## NaAgCdSnS4 in #82
PBEsol+D3 results
remark: doubtful: it includes the strain energy of another functional's geometry
formation energy per atom: -0.61 eV atom⁻¹